Simulation summary

Calculations on an orthorhombic RuGa2 (001)/trigonal lanthanum oxysulfide (0001) stack with r2SCAN+rVV10 yield a work of separation W_sep of 0.947 J/m2, a shortest nearest-neighbour distance across the interface of 2.14 Å and a potential step due to the interface dipole of 1.53 eV.